Computed values

pristine Ru(0001), reaction Hf(NMe2)4 → Hf(NMe2)3* + NMe2* (Hf(NMe2)4 = tetrakis(dimethylamido)hafnium) at a full inhibitor layer of chlorotrimethylsilane (bound by SiMe3Cl → SiC3H8Cl* + ½ H2; 1.9 per nm²), 1.57 nm² supercell | r2SCAN+rVV10 (remark: an unconfirmed saddle; other bonds change too; the inhibitors move aside, over an unknown barrier) | d(Hf–N) of the reacting pair at the TS: 2.68 angstrom | d(Hf–Ru) of the reacting pair at the TS: 3.20 angstrom | d(N–Ru) of the reacting pair at the TS: 2.17 angstrom